Relaxed structures from a DFT study of W on Si's site at the Si core of the basal 30° Shockley partial in SiC (P63mc)

They can include metastable forms and reference structures, such as a clean host or a free molecule. Learned potentials proposed many of the starting structures, and made any amorphous part.

The defect in the dipole's cell (C448Si447W, net moment 2 μB), relaxed in r2SCAN:
896
Lattice="19.1785 -20.1684 -0.681 18.2296 20.1684 0.7312 0 0 12.3107" pbc="T T T"
Si 11.87 0.265 0.047
Si 20.818 -2.198 0.133
C 15.396 -0.33 0.087
C 17.266 -17.96 0.192
Si 20.832 -17.336 0.195
C 20.884 -15.447 0.249
C 20.898 -5.351 0.242
Si 19.105 -4.727 0.229
C 19.052 -2.832 0.159
C 24.432 -2.799 0.185
Si 15.492 -2.218 0.193
Si 26.209 -2.137 0.197
C 15.547 -15.436 0.285
Si 19.11 -14.811 0.26
C 19.137 -12.914 0.29
C 24.512 -12.927 0.315
Si 15.578 -12.288 0.325
Si 20.924 -12.287 0.291
C 15.588 -10.403 0.325
C 20.93 -10.395 0.303
Si 17.365 -9.771 0.302
Si 22.714 -9.762 0.324
C 17.359 -7.878 0.285
C 22.706 -7.86 0.318
Si 15.58 -7.259 0.299
Si 20.918 -7.241 0.284
C 15.561 -5.374 0.272
Si 13.781 -4.755 0.312
Si 24.474 -4.695 0.279
C 13.742 -2.862 0.276
Si 10.25 -2.318 0.337
C 13.798 -12.904 0.364
C 10.252 -10.39 0.427
C 26.293 -10.404 0.385
Si 12.031 -9.773 0.376
C 12.03 -7.891 0.356
Si 10.251 -7.285 0.417
Si 26.287 -7.211 0.392
C 10.248 -5.413 0.421
C 26.282 -5.299 0.359
Si 28.076 -9.768 0.451
C 28.069 -7.855 0.477
Si 8.478 -4.784 0.496
Si 29.896 -4.699 0.544
C 8.486 -2.906 0.535
C 31.674 -5.351 0.597
C 29.94 -2.802 0.604
Si 8.668 0.248 0.591
C 3.219 -2.845 0.666
Si 4.998 -2.222 0.65
Si 31.753 -2.193 0.69
C 5.073 -0.327 0.748
C 31.878 -0.299 0.837
Si 3.325 0.312 0.777
Si 35.418 0.318 0.838
Si 30.14 0.343 0.911
C 3.425 2.202 0.873
Si 7.053 2.787 0.938
C 8.85 2.114 0.989
C 30.199 2.241 1.025
Si 33.735 2.843 0.961
C 7.095 4.685 0.996
Si 5.308 5.338 0.965
Si 7.122 7.86 1.041
Si 28.477 2.971 1.142
Si 10.705 5.296 1.123
Si 32.012 5.374 1.069
C 10.701 7.211 1.124
C 28.486 4.827 1.163
Si 26.706 5.421 1.24
C 26.702 7.298 1.232
Si 12.48 7.853 1.206
Si 28.48 7.905 1.172
C 12.47 9.753 1.216
Si 24.925 10.4 1.228
C 24.928 12.281 1.223
Si 12.475 12.923 1.248
C 24.997 2.253 1.315
C 12.503 4.683 1.259
C 23.181 4.753 1.322
Si 16.08 5.35 1.328
Si 21.404 5.373 1.343
C 16.055 7.246 1.284
C 21.383 7.265 1.309
Si 17.83 7.876 1.304
Si 23.152 7.897 1.284
C 17.82 9.765 1.292
C 23.148 9.777 1.266
Si 14.252 10.39 1.262
Si 19.598 10.399 1.292
C 14.256 12.291 1.282
C 19.604 12.293 1.3
Si 17.828 12.915 1.308
Si 23.158 12.909 1.27
C 17.853 14.804 1.339
C 23.173 14.792 1.301
Si 16.081 15.437 1.339
Si 21.41 15.431 1.337
Si 25.073 0.353 1.437
C 14.343 2.189 1.423
C 19.707 2.216 1.428
Si 12.528 2.785 1.354
Si 17.919 2.837 1.427
Si 23.223 2.865 1.372
C 17.867 4.726 1.358
C 16.131 17.332 1.4
Si 17.921 17.961 1.417
C 23.342 -0.296 1.526
Si 19.807 0.321 1.535
C 18 19.855 1.495
C 18.06 -0.321 1.575
Si 14.454 0.298 1.601
C 19.927 -17.965 1.718
Si 18.163 -17.332 1.738
C 16.394 -2.845 1.732
C 21.73 -2.82 1.695
Si 18.151 -2.209 1.686
Si 23.501 -2.18 1.689
C 12.664 -0.352 1.694
C 18.211 -15.442 1.792
Si 16.441 -14.807 1.823
Si 21.792 -14.817 1.791
C 21.822 -12.918 1.804
Si 18.245 -12.29 1.832
Si 23.614 -12.295 1.847
C 18.257 -10.4 1.839
Si 20.036 -9.763 1.837
C 14.691 -7.879 1.846
C 20.029 -7.868 1.823
Si 18.246 -7.25 1.816
C 18.225 -5.362 1.78
C 23.583 -5.333 1.819
Si 16.441 -4.738 1.793
Si 21.783 -4.715 1.775
C 27.207 -2.721 1.816
Si 12.829 -2.234 1.807
C 16.464 -12.913 1.853
Si 12.913 -12.274 1.911
C 12.922 -10.397 1.905
C 23.612 -10.397 1.869
Si 14.697 -9.769 1.865
Si 25.397 -9.76 1.914
C 25.389 -7.848 1.92
Si 12.911 -7.265 1.883
Si 23.598 -7.229 1.862
C 12.893 -5.378 1.867
Si 11.113 -4.758 1.944
Si 27.192 -4.654 1.904
Si 9.361 -9.774 1.975
C 9.36 -7.898 1.962
Si 7.588 -7.276 2.022
Si 28.968 -7.224 2.034
C 7.597 -5.4 2.045
C 11.067 -2.831 1.95
C 28.977 -5.318 2.051
Si 5.838 -4.75 2.105
Si 7.665 -2.259 2.117
Si 29.051 -2.16 2.144
Si 32.582 -4.723 2.16
C 5.876 -2.856 2.163
C 32.632 -2.826 2.228
Si 2.347 -2.209 2.216
C 7.827 -0.367 2.195
Si 34.43 -2.203 2.266
C 2.419 -0.315 2.293
Si 0.665 0.315 2.315
Si 6.026 0.287 2.277
Si 27.635 0.55 2.348
C 34.519 -0.309 2.365
Si 32.76 0.327 2.402
C 6.127 2.175 2.445
Si 4.345 2.819 2.429
C 29.273 -0.294 2.455
C 32.841 2.217 2.495
C 4.397 4.714 2.487
Si 9.785 2.726 2.62
Si 31.089 2.86 2.566
C 9.798 4.644 2.625
C 31.119 4.749 2.613
Si 8.009 5.309 2.558
C 8.024 7.221 2.581
C 27.618 2.369 2.705
Si 29.365 5.418 2.693
C 29.368 7.296 2.702
Si 9.804 7.849 2.651
C 9.793 9.755 2.679
Si 11.574 10.393 2.746
Si 25.85 2.918 2.825
C 25.825 4.791 2.798
Si 13.4 5.329 2.8
Si 24.052 5.397 2.845
C 13.381 7.231 2.761
C 24.04 7.282 2.821
Si 15.158 7.866 2.811
Si 20.494 7.885 2.846
Si 25.814 7.904 2.777
C 15.147 9.759 2.807
C 20.486 9.771 2.83
C 25.813 9.778 2.759
Si 16.928 10.394 2.829
Si 22.262 10.403 2.809
C 11.572 12.3 2.772
C 16.933 12.291 2.842
C 22.267 12.291 2.811
Si 15.154 12.915 2.831
Si 20.495 12.915 2.839
C 11.61 2.135 2.897
C 22.356 2.231 2.93
C 15.194 4.713 2.868
C 20.528 4.736 2.894
Si 18.747 5.361 2.89
C 18.722 7.255 2.85
C 15.179 14.807 2.863
C 20.516 14.802 2.87
Si 18.749 15.435 2.888
C 18.795 17.329 2.946
C 26.054 -0.247 2.99
Si 22.446 0.336 3.046
C 17.04 2.206 2.976
Si 15.242 2.824 2.95
Si 20.577 2.848 2.953
C 15.405 -0.334 3.132
C 20.7 -0.31 3.093
Si 17.151 0.311 3.089
C 19.05 -2.832 3.239
Si 20.815 -2.198 3.213
C 17.265 -17.963 3.266
Si 20.833 -17.341 3.265
C 20.883 -15.456 3.314
Si 19.11 -14.814 3.336
Si 20.928 -12.285 3.328
C 15.562 -5.374 3.346
C 20.897 -5.349 3.32
Si 19.104 -4.726 3.308
C 13.743 -2.866 3.332
C 24.449 -2.785 3.261
Si 15.492 -2.222 3.258
Si 26.237 -2.117 3.28
Si 11.794 0.254 3.295
C 15.544 -15.437 3.359
C 13.79 -12.904 3.436
C 19.137 -12.916 3.368
C 24.533 -12.925 3.375
Si 15.563 -12.287 3.391
C 15.585 -10.402 3.397
C 20.931 -10.395 3.376
Si 17.363 -9.768 3.377
Si 22.715 -9.762 3.402
C 12.031 -7.892 3.434
C 17.358 -7.876 3.359
C 22.705 -7.86 3.396
Si 15.58 -7.259 3.375
Si 20.917 -7.238 3.36
C 26.284 -5.298 3.434
Si 13.782 -4.757 3.384
Si 24.48 -4.687 3.355
C 10.253 -10.389 3.505
C 26.296 -10.402 3.461
Si 12.033 -9.774 3.451
Si 28.077 -9.767 3.528
Si 10.251 -7.286 3.486
Si 26.288 -7.21 3.468
C 10.247 -5.416 3.492
C 28.071 -7.855 3.554
Si 8.476 -4.791 3.584
Si 29.894 -4.7 3.626
C 8.474 -2.917 3.646
Si 10.229 -2.317 3.597
C 31.673 -5.351 3.675
C 3.22 -2.844 3.738
C 29.936 -2.804 3.694
Si 5 -2.222 3.719
Si 31.748 -2.188 3.775
C 5.083 -0.328 3.792
Si 3.329 0.31 3.833
Si 8.595 0.261 3.841
C 31.859 -0.294 3.933
Si 35.42 0.317 3.915
C 3.428 2.199 3.947
Si 30.101 0.352 4.006
Si 7.041 2.801 4.023
Si 33.735 2.843 4.037
Si 5.312 5.341 4.039
C 8.816 2.137 4.085
C 30.202 2.24 4.11
C 7.091 4.692 4.074
Si 32.01 5.374 4.144
Si 7.132 7.861 4.111
C 10.22 -0.507 4.159
Si 28.472 2.928 4.229
C 28.482 4.803 4.245
Si 10.705 5.296 4.197
C 10.697 7.211 4.2
Si 28.482 7.907 4.25
C 12.507 4.688 4.33
Si 26.709 5.415 4.319
C 26.705 7.295 4.309
Si 12.478 7.852 4.283
C 12.469 9.753 4.294
C 23.149 9.777 4.343
Si 14.252 10.39 4.339
Si 24.925 10.401 4.305
C 24.928 12.282 4.3
Si 12.474 12.923 4.326
Si 23.158 12.909 4.345
C 24.997 2.262 4.39
Si 12.54 2.796 4.426
Si 23.224 2.866 4.447
C 17.866 4.725 4.437
C 23.181 4.754 4.399
Si 16.078 5.348 4.406
Si 21.404 5.374 4.42
C 16.055 7.245 4.362
C 21.383 7.265 4.387
Si 17.829 7.876 4.382
Si 23.152 7.897 4.362
C 17.819 9.765 4.37
Si 19.597 10.399 4.37
C 14.255 12.291 4.36
C 19.604 12.292 4.378
Si 17.828 12.915 4.386
C 17.853 14.804 4.418
C 23.174 14.793 4.374
Si 16.082 15.437 4.417
Si 21.41 15.432 4.412
Si 25.113 0.37 4.497
C 14.36 2.191 4.495
C 19.705 2.216 4.507
Si 17.917 2.835 4.506
C 16.133 17.333 4.478
Si 17.922 17.963 4.496
C 23.363 -0.288 4.587
Si 19.798 0.32 4.614
C 18.002 19.859 4.575
C 18.042 -0.319 4.655
Si 14.539 0.297 4.663
C 19.932 -17.956 4.799
Si 18.16 -17.338 4.812
Si 21.812 -14.832 4.838
C 21.903 -12.964 4.765
C 16.383 -2.841 4.811
C 21.734 -2.818 4.77
Si 18.143 -2.208 4.764
Si 23.506 -2.173 4.762
C 12.849 -0.367 4.751
C 18.201 -15.454 4.861
Si 16.433 -14.808 4.896
C 16.433 -12.914 4.916
Si 18.204 -12.286 4.892
Si 23.648 -12.289 4.906
C 18.252 -10.398 4.914
C 23.618 -10.393 4.946
Si 14.703 -9.777 4.944
Si 20.033 -9.754 4.91
C 14.704 -7.893 4.924
C 20.024 -7.858 4.896
Si 18.242 -7.247 4.893
Si 23.602 -7.225 4.936
C 12.927 -5.418 4.944
C 18.22 -5.359 4.858
C 23.585 -5.33 4.892
Si 16.435 -4.735 4.871
Si 21.785 -4.714 4.852
C 27.198 -2.73 4.897
Si 12.874 -2.261 4.881
Si 12.916 -12.274 4.989
C 12.924 -10.396 4.984
Si 25.401 -9.756 4.99
C 9.363 -7.89 5.04
C 25.393 -7.845 4.997
Si 12.928 -7.286 4.961
Si 11.153 -4.838 5.018
Si 27.19 -4.657 4.982
C 11.168 -3.009 5.02
Si 9.363 -9.77 5.053
Si 7.587 -7.277 5.101
Si 28.968 -7.225 5.112
C 7.589 -5.405 5.125
C 28.974 -5.321 5.13
Si 5.828 -4.756 5.184
Si 32.583 -4.724 5.237
C 5.843 -2.869 5.243
Si 7.603 -2.252 5.199
Si 29.022 -2.148 5.223
C 32.636 -2.829 5.304
Si 2.354 -2.208 5.293
Si 34.433 -2.202 5.343
C 7.617 -0.36 5.295
C 2.437 -0.312 5.37
C 34.525 -0.308 5.441
Si 0.674 0.318 5.395
Si 5.931 0.3 5.368
C 29.161 -0.263 5.516
Si 32.772 0.33 5.471
C 6.107 2.183 5.525
Si 4.341 2.825 5.508
C 32.846 2.22 5.573
Si 31.093 2.863 5.64
C 4.404 4.707 5.563
Si 8.009 5.309 5.636
Si 9.803 2.739 5.687
C 9.802 4.652 5.702
C 31.122 4.751 5.691
C 8.017 7.221 5.662
Si 9.801 7.849 5.731
C 27.589 2.373 5.778
Si 29.367 5.421 5.763
C 13.378 7.228 5.839
C 29.37 7.297 5.777
C 9.792 9.755 5.757
C 25.814 9.78 5.836
Si 11.574 10.392 5.823
C 10.246 -0.516 5.899
Si 25.836 2.929 5.899
C 15.192 4.713 5.948
C 25.82 4.798 5.877
Si 13.397 5.325 5.881
Si 24.05 5.401 5.922
C 18.722 7.255 5.928
C 24.04 7.285 5.898
Si 15.157 7.865 5.889
Si 20.494 7.885 5.924
Si 25.815 7.905 5.854
C 15.146 9.758 5.884
C 20.487 9.771 5.907
Si 16.927 10.394 5.907
Si 22.262 10.403 5.887
C 11.572 12.3 5.85
C 16.933 12.29 5.92
C 22.268 12.292 5.889
Si 15.154 12.914 5.908
Si 20.496 12.916 5.917
C 15.18 14.806 5.94
C 20.518 14.803 5.948
C 25.947 -0.284 6.046
C 11.641 2.154 5.956
C 22.36 2.23 6.007
Si 15.238 2.823 6.031
Si 20.579 2.847 6.03
C 20.529 4.736 5.971
Si 18.747 5.361 5.967
Si 18.75 15.436 5.966
C 18.798 17.331 6.024
Si 22.458 0.336 6.114
Si 27.589 0.554 6.142
C 17.037 2.206 6.058
C 15.396 -0.329 6.243
C 20.708 -0.31 6.166
Si 11.871 0.265 6.202
Si 17.146 0.312 6.187
C 17.266 -17.961 6.347
C 19.052 -2.832 6.314
C 24.432 -2.798 6.341
Si 15.491 -2.218 6.349
Si 20.818 -2.198 6.289
Si 20.833 -17.319 6.35
C 15.546 -15.435 6.441
C 20.886 -15.395 6.404
Si 19.064 -14.83 6.415
C 18.965 -12.965 6.446
W 20.919 -12.391 6.444
C 17.361 -7.877 6.44
Si 20.918 -7.244 6.439
C 15.561 -5.374 6.427
C 20.897 -5.351 6.398
Si 19.105 -4.727 6.385
Si 24.474 -4.694 6.434
C 13.742 -2.862 6.431
Si 26.209 -2.136 6.352
C 13.794 -12.904 6.519
C 24.51 -12.928 6.47
Si 15.57 -12.289 6.48
C 15.588 -10.404 6.481
C 26.293 -10.402 6.54
C 20.934 -10.323 6.46
Si 12.033 -9.774 6.531
Si 17.365 -9.771 6.458
Si 22.726 -9.748 6.48
C 12.031 -7.892 6.512
C 22.716 -7.847 6.473
Si 15.581 -7.26 6.454
Si 26.288 -7.209 6.548
C 26.282 -5.298 6.514
Si 13.781 -4.755 6.467
Si 10.25 -2.318 6.492
C 10.254 -10.39 6.583
Si 28.076 -9.768 6.607
C 28.07 -7.855 6.633
Si 10.252 -7.285 6.573
C 10.249 -5.413 6.577
Si 8.479 -4.785 6.651
Si 29.896 -4.699 6.699
C 8.487 -2.907 6.691
Si 8.669 0.246 6.747
C 31.674 -5.351 6.752
C 3.219 -2.844 6.821
C 29.94 -2.802 6.759
Si 4.997 -2.221 6.806
Si 31.753 -2.192 6.845
C 5.072 -0.325 6.904
Si 3.322 0.315 6.932
C 31.879 -0.298 6.992
Si 35.418 0.318 6.993
C 3.423 2.209 7.029
Si 30.141 0.344 7.066
C 8.851 2.113 7.145
Si 7.055 2.785 7.094
Si 33.736 2.844 7.117
Si 5.309 5.334 7.12
C 30.2 2.242 7.181
C 7.096 4.683 7.152
Si 32.011 5.374 7.225
Si 7.122 7.86 7.196
Si 28.478 2.972 7.297
C 28.487 4.827 7.318
Si 10.703 5.296 7.278
C 10.696 7.211 7.279
Si 28.483 7.905 7.328
C 12.501 4.683 7.414
Si 26.707 5.421 7.396
C 16.055 7.246 7.439
C 26.704 7.298 7.387
Si 12.478 7.853 7.361
Si 23.152 7.897 7.44
C 12.468 9.753 7.372
C 17.819 9.765 7.448
C 23.149 9.777 7.421
Si 14.252 10.39 7.417
Si 19.597 10.399 7.448
Si 24.925 10.4 7.383
C 14.255 12.291 7.437
C 24.928 12.281 7.378
Si 12.474 12.923 7.404
Si 23.158 12.909 7.425
C 24.997 2.253 7.471
Si 12.527 2.786 7.51
Si 23.223 2.865 7.527
C 17.867 4.726 7.514
C 23.181 4.753 7.477
Si 16.08 5.35 7.483
Si 21.404 5.373 7.498
C 21.383 7.265 7.465
Si 17.83 7.876 7.46
C 19.604 12.293 7.455
Si 17.828 12.915 7.464
C 17.853 14.805 7.495
C 23.173 14.792 7.456
Si 16.081 15.438 7.494
Si 21.41 15.431 7.492
Si 25.073 0.353 7.592
C 14.343 2.19 7.578
C 19.707 2.216 7.583
Si 17.919 2.837 7.582
C 16.132 17.333 7.556
Si 17.922 17.963 7.572
C 18.06 -0.321 7.73
C 23.342 -0.296 7.682
Si 19.807 0.321 7.69
C 18.001 19.859 7.651
Si 18.15 -2.209 7.841
Si 23.501 -2.18 7.845
C 12.664 -0.352 7.85
Si 14.454 0.299 7.756
C 19.93 -17.954 7.874
Si 18.159 -17.337 7.899
C 18.223 -5.36 7.936
Si 16.44 -4.737 7.948
Si 21.783 -4.715 7.931
C 16.393 -2.844 7.887
C 21.73 -2.82 7.85
C 18.201 -15.455 7.96
Si 16.434 -14.808 7.985
Si 21.816 -14.834 7.989
C 16.434 -12.915 8.026
Si 18.204 -12.286 8.009
Si 23.649 -12.289 8.032
C 18.253 -10.398 7.998
C 23.619 -10.392 8.028
Si 14.698 -9.771 8.023
Si 20.033 -9.753 8.002
C 14.692 -7.88 8.002
C 20.025 -7.857 7.987
Si 12.911 -7.266 8.039
Si 18.244 -7.247 7.974
Si 23.602 -7.224 8.018
C 12.893 -5.379 8.022
C 23.584 -5.33 7.977
C 27.207 -2.72 7.972
Si 12.829 -2.234 7.963
C 21.906 -12.965 8.123
Si 12.916 -12.275 8.071
C 12.923 -10.397 8.062
Si 9.362 -9.774 8.13
Si 25.402 -9.756 8.072
C 9.361 -7.898 8.117
C 25.392 -7.845 8.077
Si 11.113 -4.758 8.099
Si 27.192 -4.654 8.06
C 11.067 -2.832 8.106
Si 7.588 -7.276 8.177
Si 28.968 -7.223 8.19
C 7.597 -5.4 8.2
C 28.977 -5.318 8.207
Si 5.838 -4.75 8.26
Si 32.582 -4.723 8.315
C 5.876 -2.856 8.318
Si 7.666 -2.26 8.272
Si 29.051 -2.159 8.3
C 7.828 -0.369 8.35
C 32.632 -2.826 8.383
Si 2.347 -2.208 8.371
Si 34.43 -2.203 8.422
C 2.419 -0.313 8.449
Si 6.028 0.284 8.433
C 34.519 -0.308 8.521
Si 0.666 0.32 8.47
Si 27.635 0.55 8.503
C 29.273 -0.293 8.61
Si 32.76 0.328 8.558
C 6.131 2.17 8.6
Si 4.351 2.813 8.587
C 4.41 4.699 8.646
C 32.842 2.218 8.652
Si 31.089 2.861 8.722
Si 8.007 5.308 8.716
C 8.017 7.221 8.742
Si 9.785 2.726 8.775
C 9.797 4.645 8.781
C 31.12 4.75 8.77
Si 29.366 5.419 8.85
Si 9.8 7.849 8.808
C 9.792 9.755 8.835
C 27.618 2.369 8.86
C 13.38 7.231 8.916
C 29.37 7.296 8.859
Si 25.815 7.904 8.932
C 25.813 9.778 8.914
Si 11.574 10.392 8.901
C 11.572 12.3 8.928
Si 25.85 2.918 8.98
C 15.194 4.713 9.023
C 20.528 4.736 9.049
C 25.825 4.791 8.953
Si 13.399 5.329 8.955
Si 18.747 5.361 9.045
Si 24.053 5.398 9
C 18.722 7.255 9.005
C 24.041 7.282 8.976
Si 15.158 7.866 8.966
Si 20.494 7.885 9.001
C 15.147 9.759 8.962
C 20.486 9.771 8.985
Si 16.927 10.394 8.984
Si 22.262 10.403 8.965
C 16.933 12.291 8.998
C 22.267 12.291 8.966
Si 15.154 12.915 8.986
Si 20.495 12.915 8.994
C 15.179 14.807 9.018
C 20.516 14.802 9.025
Si 18.749 15.436 9.043
C 26.054 -0.246 9.145
C 11.61 2.135 9.052
C 17.039 2.206 9.131
C 22.356 2.231 9.085
Si 15.242 2.824 9.106
Si 20.577 2.848 9.108
C 18.795 17.33 9.101
C 20.7 -0.31 9.248
Si 17.151 0.311 9.244
Si 22.446 0.336 9.202
C 15.405 -0.334 9.287
C 17.264 -17.963 9.428
Si 20.833 -17.34 9.432
C 19.05 -2.832 9.395
C 24.449 -2.785 9.418
Si 15.492 -2.221 9.414
Si 20.815 -2.198 9.369
Si 26.237 -2.117 9.436
C 20.883 -15.456 9.493
C 15.544 -15.438 9.522
Si 19.11 -14.814 9.493
C 19.138 -12.915 9.523
C 20.932 -10.394 9.54
Si 17.363 -9.768 9.537
C 17.358 -7.876 9.518
Si 15.58 -7.259 9.532
Si 20.917 -7.238 9.52
C 15.562 -5.374 9.502
C 20.897 -5.349 9.478
Si 13.782 -4.757 9.539
Si 19.104 -4.726 9.464
Si 24.481 -4.687 9.512
C 13.743 -2.866 9.488
Si 11.794 0.254 9.451
C 13.791 -12.904 9.603
C 24.534 -12.925 9.565
Si 15.564 -12.287 9.566
Si 20.929 -12.284 9.563
C 15.585 -10.402 9.558
C 26.297 -10.402 9.62
Si 12.033 -9.774 9.608
Si 22.716 -9.761 9.558
C 12.031 -7.892 9.589
C 22.706 -7.86 9.55
Si 10.251 -7.286 9.641
Si 26.288 -7.21 9.625
C 10.247 -5.416 9.647
C 26.284 -5.298 9.591
C 10.253 -10.389 9.661
Si 28.077 -9.767 9.685
C 28.071 -7.854 9.71
Si 8.476 -4.79 9.74
C 31.673 -5.351 9.83
Si 29.894 -4.7 9.782
C 8.474 -2.917 9.801
C 29.936 -2.804 9.849
Si 10.229 -2.317 9.753
C 3.22 -2.844 9.892
Si 4.999 -2.222 9.875
Si 31.748 -2.188 9.93
C 5.083 -0.328 9.947
Si 3.329 0.31 9.99
Si 8.595 0.261 9.996
C 31.859 -0.294 10.089
Si 35.42 0.317 10.072
C 3.428 2.199 10.104
Si 30.101 0.351 10.161
C 8.816 2.137 10.241
Si 7.041 2.801 10.179
Si 33.735 2.843 10.196
C 7.091 4.692 10.233
Si 5.312 5.342 10.203
C 10.219 -0.507 10.315
C 30.202 2.24 10.265
Si 32.011 5.374 10.305
Si 7.133 7.862 10.282
Si 28.472 2.928 10.384
C 28.483 4.803 10.4
Si 10.705 5.297 10.352
C 10.697 7.211 10.356
Si 12.479 7.852 10.439
Si 28.482 7.907 10.406
C 12.469 9.753 10.449
C 24.997 2.262 10.545
C 12.507 4.688 10.485
Si 26.709 5.415 10.474
C 16.055 7.245 10.517
C 21.383 7.265 10.542
C 26.705 7.295 10.465
Si 17.829 7.876 10.537
Si 23.152 7.897 10.517
C 17.819 9.765 10.525
C 23.149 9.777 10.498
Si 14.252 10.39 10.495
Si 19.597 10.399 10.525
Si 24.925 10.401 10.46
C 14.255 12.291 10.515
C 19.604 12.292 10.533
C 24.928 12.282 10.455
Si 12.474 12.923 10.482
Si 17.828 12.915 10.541
Si 23.158 12.91 10.5
C 23.174 14.793 10.529
Si 12.54 2.796 10.581
Si 23.224 2.866 10.602
C 17.866 4.725 10.592
C 23.181 4.754 10.554
Si 16.078 5.348 10.561
Si 21.404 5.374 10.575
C 17.853 14.804 10.573
Si 16.082 15.437 10.572
Si 21.41 15.432 10.567
C 16.133 17.333 10.633
Si 17.922 17.963 10.65
C 23.363 -0.287 10.742
Si 25.113 0.37 10.653
C 14.36 2.191 10.65
C 19.705 2.216 10.662
Si 17.917 2.835 10.661
C 18.002 19.859 10.729
C 18.042 -0.319 10.811
Si 14.538 0.298 10.818
Si 19.798 0.321 10.77
C 21.735 -2.817 10.926
Si 18.144 -2.208 10.92
Si 23.506 -2.172 10.917
C 12.849 -0.366 10.906
C 19.93 -17.966 10.955
Si 18.164 -17.333 10.973
C 18.211 -15.442 11.027
Si 21.789 -14.812 11.037
C 18.222 -5.362 11.014
C 23.584 -5.333 11.05
Si 16.436 -4.736 11.026
Si 21.785 -4.713 11.008
C 16.383 -2.841 10.966
Si 12.874 -2.261 11.037
Si 16.441 -14.807 11.058
C 16.463 -12.913 11.089
C 21.821 -12.915 11.084
Si 12.914 -12.274 11.149
Si 18.245 -12.29 11.069
Si 23.614 -12.294 11.089
C 12.923 -10.395 11.14
C 18.256 -10.4 11.073
C 23.613 -10.396 11.104
Si 14.702 -9.775 11.101
Si 20.036 -9.763 11.074
Si 25.398 -9.76 11.148
C 14.702 -7.892 11.081
C 20.028 -7.868 11.059
Si 12.928 -7.285 11.117
Si 18.244 -7.25 11.05
Si 23.599 -7.229 11.093
C 12.927 -5.418 11.1
Si 27.19 -4.657 11.138
C 27.198 -2.731 11.053
Si 9.363 -9.77 11.208
C 9.363 -7.89 11.196
C 25.39 -7.847 11.153
Si 11.153 -4.837 11.173
C 11.168 -3.008 11.175
Si 7.587 -7.277 11.256
Si 28.968 -7.225 11.268
C 7.589 -5.405 11.281
C 28.975 -5.321 11.286
Si 5.828 -4.756 11.339
Si 32.583 -4.724 11.392
C 5.843 -2.87 11.398
Si 7.602 -2.251 11.354
Si 2.354 -2.21 11.449
Si 29.022 -2.148 11.379
C 32.636 -2.829 11.459
Si 34.433 -2.203 11.499
C 7.615 -0.357 11.45
C 2.437 -0.315 11.525
Si 0.673 0.314 11.55
Si 5.929 0.303 11.524
C 34.525 -0.31 11.597
Si 32.772 0.328 11.627
C 29.161 -0.263 11.671
C 6.102 2.189 11.68
C 32.845 2.218 11.73
Si 4.334 2.831 11.665
C 4.39 4.722 11.721
Si 9.804 2.739 11.843
Si 31.093 2.862 11.796
C 31.121 4.75 11.848
Si 8.011 5.31 11.793
C 8.024 7.221 11.823
C 27.589 2.372 11.933
C 9.803 4.652 11.858
Si 29.366 5.421 11.919
C 29.369 7.297 11.935
Si 9.804 7.849 11.888
C 9.793 9.755 11.914
C 25.819 4.798 12.032
Si 13.398 5.325 12.036
C 13.379 7.228 11.994
Si 15.158 7.865 12.044
Si 25.814 7.905 12.009
C 15.147 9.758 12.04
C 25.814 9.78 11.991
Si 11.574 10.393 11.979
Si 22.262 10.403 12.042
C 11.572 12.3 12.006
C 22.268 12.292 12.044
C 10.246 -0.515 12.055
C 11.641 2.154 12.112
Si 25.836 2.929 12.055
C 15.193 4.713 12.104
C 20.529 4.736 12.126
Si 18.747 5.361 12.123
Si 24.049 5.401 12.078
C 18.722 7.255 12.083
C 24.039 7.285 12.053
Si 20.494 7.885 12.079
C 20.486 9.771 12.063
Si 16.927 10.394 12.062
C 16.933 12.291 12.075
Si 15.155 12.914 12.064
Si 20.496 12.916 12.072
C 15.18 14.806 12.095
C 20.518 14.803 12.103
Si 18.75 15.436 12.121
C 25.947 -0.284 12.201
C 17.037 2.206 12.213
C 22.36 2.231 12.162
Si 15.238 2.823 12.186
Si 20.579 2.848 12.185
C 18.798 17.331 12.178
C 20.708 -0.31 12.321
Si 17.146 0.312 12.342
Si 22.457 0.336 12.269
Si 27.589 0.554 12.297
